DFT results

PET-OMat-S+D3(BJ) (machine-learned potential) run on In3 S1 Se2 (space group P3m1), neutral Se-on-S antisite defect (Se(S)) (site 2 of 2), 36-atom cell, from the pure elements finished: formation energy = 0.19 eV
r2SCAN+D3(BJ) run on I6 Mg2 V1 (space group C2/m) finished: formation energy = -1.34 eV per atom
r2SCAN+D3(BJ)-ATM run on stannite-type Cu2ZnSiTe4, Se substitutional on Zn (Se(Zn)), 1 in 4 (remark: doubtful: it includes the strain energy of another functional's geometry) finished: substitution energy = 2.19 eV
BEEF-vdW run on fergusonite LaNbO4 (space group C2/c), Sr substituting for La, 1 in 4 finished: net spin moment of the cell = 0.999 μB, largest spin moment on one atom = 0.071 μB
HSE06 hybrid DFT run on majindeite (Mg2Mo3O8), Cd substitutional on Mo (Cd(Mo)), 1 in 6 (remark: doubtful: this method may have relaxed the cell to another structure than the given one) finished: calculated widest gap near the Fermi level = 1.684 eV, calculated gap between filled and empty levels = 1.684 eV
DFT (PBEsol) run on Cu2ZnSiS3Te (space group Cm), (010) surface, 11.3 Å film finished: surface energy = 0.49 J/m²
r2SCAN meta-GGA run on SmFeO3 (space group Pnma) finished: calculated band gap = 0.00 eV [observed: optical gap 2.06 eV]
r2SCAN+rVV10 run on Te4 Zr5 (space group I4/m), Ru substitutional on Zr (Ru(Zr)) (12-fold site), 1 in 15 finished: substitution energy = 1.22 eV
DFT (PBEsol) run on Al1 Ga1 Ni14 (space group P4/mmm) finished: density of states within about 0.4 eV of the Fermi level = 1.356 states/eV per atom, spin polarisation near the Fermi level = -38.55 %, largest spin moment on one atom = 0.505 μB
mBEEF run on Mg1 Pb1 Se2(11-20) (space group R3m), 6.0 Å film (remark: doubtful: it includes the strain energy of another functional's geometry) finished: surface energy = 0.32 J/m²
HSE06 hybrid DFT run on Co2 Sn4 Zn1(10-11) (space group R-3m), 3.6 Å film finished: work function = 4.31 eV
optB88-vdW run on Ga6PAs2Sb3 (space group P1) finished: calculated gap between filled and empty levels = 0.000 eV
HSE06 hybrid DFT run on Be1 Cd1 Hg1 S3(11-20) (space group P3m1), 3.9 Å film finished: calculated band gap = 3.26 eV
SOGGA11 run on Se4 Ti5 (space group I4/m), Sr substitutional on Ti (Sr(Ti)) (12-fold site), 1 in 15 (remark: doubtful: it includes the strain energy of another functional's geometry) finished: substitution energy = 3.98 eV
HSE06 hybrid DFT run on At8 Cd1 Sn3 (space group Pm) finished: hole mass (harmonic mean over directions) = 0.670 m_e
WC run on Au1 Ca1 Sr2 (space group Cmcm) finished: density of states within about 0.4 eV of the Fermi level = 0.957 states/eV per atom
HSE06 hybrid DFT run on Ca2 Se4 Sn1(010) (space group Pbam), 17.5 Å film finished: calculated smallest direct gap = 1.329 eV
HSE06 hybrid DFT run on scheelite hafnium germanate, Ir substitutional on Ge (Ir(Ge)), 12.5% Ir finished: lattice constant a = 4.878 Å, lattice constant c = 10.49 Å, mean distance from the doped site to its 4 nearest neighbours = 1.938 Å, change in volume per atom = 0.793 %
BEEF-vdW run on AlB2-type vanadium diboride (space group P6/mmm), Co substitutional on vanadium (Co(V)), 1 in 8 (remark: doubtful: it includes the strain energy of another functional's geometry) finished: substitution energy = 2.69 eV
HSE06 hybrid DFT run on Al1 Sr1, slab cut parallel to the (11-20) plane, about 9 Å thick, with Sn for the outermost Al finished: calculated band gap = 0.00 eV
r2SCAN meta-GGA run on MnAg3S4 (space group I-42m), (100) surface, 11.2 Å film finished: surface energy = 0.42 J/m²
HSEsol run on H1 K1 Se3(001) (space group P-1), 18.9 Å film finished: calculated smallest direct gap = 1.822 eV
r2SCAN meta-GGA run on Pd12 Sc3 Sn1 (space group P4/mmm), neutral missing Pd atom (V(Pd)) (site 4 of 5), 32-atom cell finished: mean outward shift of the defect site's first shell of neighbours = -0.030 Å, largest shift of a host atom = 0.051 Å
HISS run on Ca2 O4 Pt1 (space group Cmmm), neutral missing O atom (V(O)) (4-fold site), 28-atom cell finished: calculated gap between filled and empty levels = 2.151 eV